MgZr(BO3)2 (space group R-3) by derived from r2SCAN and from diffusion Monte Carlo on cohesion (with LDA's fixed nodes) => cohesive energy density (CED) from diffusion quantum Monte Carlo 0.681 eV/Å³
Ba2SeO5 (space group I4mm) by derived from r2SCAN and from diffusion Monte Carlo on cohesion (with LDA's fixed nodes) => cohesive energy density (CED) from diffusion quantum Monte Carlo 0.267 eV/Å³
Al2Si2O7 (space group C2/c) by derived from r2SCAN and from diffusion Monte Carlo on cohesion (with LDA's fixed nodes) => cohesive energy density (CED) from diffusion quantum Monte Carlo 0.617 eV/Å³